Simulation summary

AsKO3 in Pbcn, No. 60 | DFT (r2SCAN) | m_e* along c 0.52 m_0 | electron effective mass along b 0.63 m_0 | electron effective mass along the a axis 0.66 m_0